CaCu3SiGe3O12 (R-3) was studied in GAM, where its computed energy gap equals 0.8 eV.
Within N12-SX, a (001)-oriented film of SrMgZn intermetallic (about 8 Å thick (on the ordered crystal's own axes)) is found to have a DOS near EF (about ±0.2 eV) of 0.618 states/eV per atom.